[HSE06] O vacancy near the interface of nitrided SiO2 on 4H-SiC(11-20), 4.6 Å into the amorphous SiO2 from interface 1, at a site bonded to 2 Si (remark: one site in one model; this method missed its lab check): isotropic part of the 29Si hyperfine tensor at the atom with the largest spin, charge state +1 = -1167.7 MHz
[HSE06] N vacancy near the interface of SiO2 on Si3N4 (model 2), 2.2 Å into the amorphous Si3N4 from interface 2, at a site bonded to 3 Si (remark: one site in one model; this method missed its lab check): isotropic part of the 29Si hyperfine tensor at the atom with the largest spin, charge state +2 = -209.0 MHz
[HSE06] missing O atom with added N near the SiO2/Si(001) interface (model 2), 0.8 Å into the Si from interface 1 (remark: one site in one model; its depth differs with its charge; this method missed its lab check): isotropic part of the 29Si hyperfine tensor at the atom with the largest spin, charge state 0 = -550.9 MHz